## bixbyite Y$_{2}$O$_{3}$, F$_{\mathrm{O}}$-Ca$_{\mathrm{Y}}$ associate, most favourable atomic arrangement for each defect charge
r2SCAN results
remark: the supercell may bias an open shell's anisotropy; not checked against measurements
(dE_f/dε_∥)_min over orientations, (001) biaxial strain, tension positive, q = -1, E$_{F}$ = E$_{VBM}$: -51 meV/%
maximum dE_f/dε over defect orientations for biaxial tensile strain in the (001) plane, q = -1, E$_{F}$ at the VBM: -37 meV/%
dE_f/dε for uniaxial stress ∥ [110] (ε > 0 in tension, q = -1, E$_{F}$ = E$_{VBM}$, min. over orientations): -30 meV/%
formation energy change per unit tensile strain under [110] uniaxial stress, highest value over orientations, q = -1, E$_{F}$ at the valence band maximum: -7 meV/%

## monoclinic ZrO$_{2}$, V$_{\mathrm{O}}$-Ti$_{\mathrm{Zr}}$ associate, most favourable atomic arrangement for each defect charge
HSE06 results
remark: the supercell may bias an open shell's anisotropy; not checked against measurements
rate of change of the formation energy with equibiaxial tensile strain in (001), charge +1, Fermi level at the top of the valence band: 87 meV/%
∂E$_{form}$/∂ε for [100] uniaxial loading with free lateral relaxation, tensile strain positive, charge +1, Fermi energy at the VBM: 32 meV/%

## β-Si3N4 (P63/m), Mg on Si's site next to P on Si's site, in its lowest form at each charge
HSE06 results
remark: the supercell may bias an open shell's anisotropy; not checked against measurements
rate of change of the formation energy with equibiaxial tensile strain in (001), charge +1, Fermi level at the top of the valence band: -171 meV/%
dE_f/dε for uniaxial stress ∥ [100] (ε > 0 in tension, q = +1, E$_{F}$ = E$_{VBM}$, min. over orientations): -70 meV/%
formation energy change per unit tensile strain under [100] uniaxial stress, highest value over orientations, q = +1, E$_{F}$ at the valence band maximum: -26 meV/%

## beta-Ga$_{2}$O$_{3}$, vanadium on the Ga site, most favourable atomic arrangement for each defect charge
DD-r2SCAN results
remark: the supercell may bias an open shell's anisotropy; not checked against measurements
formation energy sensitivity to equibiaxial tensile strain in the (001) plane for the defect with charge 0, ∂E$_{form}$/∂ε: -35 meV/%
strain derivative of the defect formation energy under uniaxial tension along [100], charge state 0: -5 meV/%

## low quartz (SiO$_{2}$), F$_{\mathrm{i}}$-Al$_{\mathrm{Si}}$ associate, most favourable atomic arrangement for each defect charge
HSEsol results
remark: the supercell may bias an open shell's anisotropy; not checked against measurements
rate of change of the formation energy with equibiaxial tensile strain in (001), charge -1, Fermi level at the top of the valence band: -152 meV/%
dE_f/dε for uniaxial stress ∥ [100] (ε > 0 in tension, q = -1, E$_{F}$ = E$_{VBM}$, min. over orientations): -75 meV/%
formation energy change per unit tensile strain under [100] uniaxial stress, highest value over orientations, q = -1, E$_{F}$ at the valence band maximum: -57 meV/%

## sapphire (Al$_{2}$O$_{3}$), Cl$_{\mathrm{O}}$-C$_{\mathrm{Al}}$ associate, most favourable atomic arrangement for each defect charge
DD-r2SCAN results
remark: the supercell may bias an open shell's anisotropy; not checked against measurements
rate of change of the formation energy with equibiaxial tensile strain in (001), charge +1, Fermi level at the top of the valence band: -230 meV/%
dE_f/dε for uniaxial stress ∥ [100] (ε > 0 in tension, q = +1, E$_{F}$ = E$_{VBM}$, min. over orientations): -130 meV/%
formation energy change per unit tensile strain under [100] uniaxial stress, highest value over orientations, q = +1, E$_{F}$ at the valence band maximum: -32 meV/%

## A-La$_{2}$O$_{3}$, V$_{\mathrm{O}}$-F$_{\mathrm{O}}$ associate, most favourable atomic arrangement for each defect charge
HSE06 results
remark: the supercell may bias an open shell's anisotropy; not checked against measurements
rate of change of the formation energy with equibiaxial tensile strain in (001), charge -1, Fermi level at the top of the valence band: -121 meV/%
dE_f/dε for uniaxial stress ∥ [100] (ε > 0 in tension, q = -1, E$_{F}$ = E$_{VBM}$, min. over orientations): -32 meV/%
formation energy change per unit tensile strain under [100] uniaxial stress, highest value over orientations, q = -1, E$_{F}$ at the valence band maximum: 2 meV/%

## C-type Sc$_{2}$O$_{3}$, N$_{\mathrm{O}}$-Al$_{\mathrm{Sc}}$ associate, most favourable atomic arrangement for each defect charge
r2SCAN results
remark: the supercell may bias an open shell's anisotropy; not checked against measurements
min. slope of formation energy vs. (001) biaxial tensile strain across orientational variants of the defect, charge 0: 52 meV/%
biaxial strain coefficient of the defect formation energy ((001) plane, tensile positive), highest value over all orientations, charge state 0: 106 meV/%
lowest slope of formation energy vs. tensile strain among defect orientations, uniaxial stress along [110], charge 0: 5 meV/%
maximum ∂E$_{form}$/∂ε over orientations, uniaxial tension along [110] with lateral relaxation, charge state 0: 40 meV/%

## sinoite (Si$_{2}$N$_{2}$O), N$_{\mathrm{O}}$-Al$_{\mathrm{Si}}$ associate, most favourable atomic arrangement for each defect charge
r2SCAN results
remark: the pair may not be bound; the supercell may bias an open shell's anisotropy; not checked against measurements
rate of change of the formation energy with equibiaxial tensile strain in (001), charge -1, Fermi level at the top of the valence band: -193 meV/%
∂E$_{form}$/∂ε for [100] uniaxial loading with free lateral relaxation, tensile strain positive, charge -1, Fermi energy at the VBM: -92 meV/%

## HfZrO4 (Pc), Ga on Hf's site next to Ti on Hf's site, an ordered alloy, in its lowest form at each charge
DD-r2SCAN results
remark: the pair may not be bound; the supercell may bias an open shell's anisotropy; not checked against measurements
rate of change of the formation energy with equibiaxial tensile strain in (001), charge -2, Fermi level at the top of the valence band: 11 meV/%
∂E$_{form}$/∂ε for [100] uniaxial loading with free lateral relaxation, tensile strain positive, charge -2, Fermi energy at the VBM: 19 meV/%

## Cu2O (Pn-3m), N on O's site next to N on O's site, in its lowest form at each charge
HSE06 results
remark: the supercell may bias an open shell's anisotropy; not checked against measurements
(dE_f/dε_∥)_min over orientations, (001) biaxial strain, tension positive, q = -1, E$_{F}$ = E$_{VBM}$: -21 meV/%
maximum dE_f/dε over defect orientations for biaxial tensile strain in the (001) plane, q = -1, E$_{F}$ at the VBM: 24 meV/%
dE_f/dε for uniaxial stress ∥ [110] (ε > 0 in tension, q = -1, E$_{F}$ = E$_{VBM}$, min. over orientations): -7 meV/%
formation energy change per unit tensile strain under [110] uniaxial stress, highest value over orientations, q = -1, E$_{F}$ at the valence band maximum: 8 meV/%

## monoclinic HfO$_{2}$, Y$_{\mathrm{Hf}}$-F$_{\mathrm{O}}$ associate, most favourable atomic arrangement for each defect charge
HSE06 results
remark: the supercell may bias an open shell's anisotropy; not checked against measurements
rate of change of the formation energy with equibiaxial tensile strain in (001), charge -1, Fermi level at the top of the valence band: -156 meV/%
∂E$_{form}$/∂ε for [100] uniaxial loading with free lateral relaxation, tensile strain positive, charge -1, Fermi energy at the VBM: -106 meV/%